First-principles data

CaFeSi2O6 (C2/c) was studied in PBE+U, where its elastic stiffness coefficient c$_{33}$ equals 232 GPa, its elastic stiffness coefficient c$_{44}$ equals 60.6 GPa and its elastic stiffness coefficient c$_{66}$ equals 15.6 GPa. Within HSE06+D3, monoclinic zirconium oxide (P2$_{1}$/c) is found to have an elastic stiffness coefficient c$_{33}$ of 227 GPa, an elastic stiffness coefficient c$_{44}$ of 100 GPa and an elastic stiffness coefficient c$_{66}$ of 143 GPa. alpha-trimanganese tetroxide was studied in HSE06+D3 (remark: D3 may have made this false), where its elastic stiffness coefficient c$_{33}$ equals 180 GPa, its elastic stiffness coefficient c$_{44}$ equals 56.4 GPa and its elastic stiffness coefficient c$_{66}$ equals 24.9 GPa. Within AM05, vuorelainenite (V$_{2}$MnO$_{4}$) is found to have an elastic stiffness coefficient c$_{33}$ of 214 GPa, an elastic stiffness coefficient c$_{44}$ of 50.9 GPa and an elastic stiffness coefficient c$_{66}$ of 50.9 GPa. Within r2SCANh, B1 zirconium(III) nitride is found to have an elastic stiffness coefficient c$_{33}$ of 571 GPa, an elastic stiffness coefficient c$_{44}$ of 130 GPa and an elastic stiffness coefficient c$_{66}$ of 130 GPa. In experiments on it, the C44 is 138 GPa (rock salt). hcp rhenium was studied in revTPSS, where its elastic stiffness coefficient c$_{33}$ equals 741 GPa, its elastic stiffness coefficient c$_{44}$ equals 179 GPa and its elastic stiffness coefficient c$_{66}$ equals 188 GPa. Measurements on it find a C33 of 717 GPa (hexagonal, single crystal, 293 K, ultrasonic), a C44 of 162.5 GPa (single crystal, 298 K, adiabatic) and a C66 of 171.4 GPa (hexagonal, single crystal, 298 K). hexagonal AlTa$_{4}$C$_{3}$ (P6$_{3}$/mmc) was studied in optB88-vdW, where its elastic stiffness coefficient c$_{33}$ equals 370 GPa, its elastic stiffness coefficient c$_{44}$ equals 170 GPa and its elastic stiffness coefficient c$_{66}$ equals 145 GPa. Within vdW-DF-cx, δ-aluminum oxide hydroxide (Pmn2$_{1}$) is found to have an elastic stiffness coefficient c$_{33}$ of 363 GPa, an elastic stiffness coefficient c$_{44}$ of 177 GPa and an elastic stiffness coefficient c$_{66}$ of 129 GPa.